[r2SCAN+rVV10] tetragonal Ti₃TaMn₂ (space group P4/mmm) (remark: doubtful: it includes the strain energy of another functional's geometry): formation enthalpy = -0.07 eV per atom
[DFT-PBEsol] trigonal RbLiRuF₆ (space group P312): formation enthalpy = -2.31 eV per atom
[PET-OMAD-S (machine-learned potential)] VP4 (space group C2/c): formation enthalpy = -0.43 eV per atom
[mBEEF] tetragonal YGeS (space group P4/nmm) (remark: doubtful: it includes the strain energy of another functional's geometry): formation enthalpy = -1.46 eV per atom
[DFT (LDA)] monoclinic C₄N₂H₁₂Br (space group P2₁/c) (remark: doubtful: it includes the strain energy of another functional's geometry): formation enthalpy = -0.39 eV per atom
[PET-MAD-S 1.6 (machine-learned potential)] ZrTiV2N4 (space group R3m): formation enthalpy = -1.55 eV per atom
[DFT-r2SCAN] Sc5Au4In (space group P4/mmm): formation enthalpy = -0.81 eV per atom
[DFT-PBEsol] tetragonal silver gallium oxide (space group I4̄2d): formation enthalpy = -1.20 eV per atom
[MACE-MPA-0 (machine-learned potential)] orthorhombic CsRb₃Au₄O₄ (space group Imm2): formation enthalpy = -0.93 eV per atom
[SG4] tetragonal Y₃Au₂Ga (space group P4/mmm) (remark: doubtful: it includes the strain energy of another functional's geometry): formation enthalpy = -0.77 eV per atom
[PET-OMat-S (machine-learned potential)] tetragonal Hf₅TaFe₄ (space group P4/mmm): formation enthalpy = -0.24 eV per atom
[DFT (LDA)] orthorhombic HgZn₄Te₅ (space group Imm2) (remark: doubtful: it includes the strain energy of another functional's geometry): formation enthalpy = -0.21 eV per atom
[DFT-HSE06] tetragonal FeAu₄ (space group I4/mmm) (remark: doubtful: it includes the strain energy of another functional's geometry): formation enthalpy = -0.04 eV per atom
[DFT-r2SCAN] W3Mo3Al2 (space group R32): formation enthalpy = -0.17 eV per atom
[MACE-MPA-0 (machine-learned potential)] CaLaSi2 (space group Cmcm): formation enthalpy = -0.63 eV per atom
[PET-MAD-S 1.6 (machine-learned potential)] Mg6ZrSc7 (space group Amm2): formation enthalpy = -0.02 eV per atom